crystal  symmetry  case  theory  substitution energy [eV]
Nb5As4  I4/m  Cr_Nb defect (12-fold site), 1 in 15  MACE-MPA-0 (machine-learned potential)  1.2
La6Sn2NO  Fm-3m  C substituting for N, 1 in 4  PET-OMAD-S (machine-learned potential)  2.5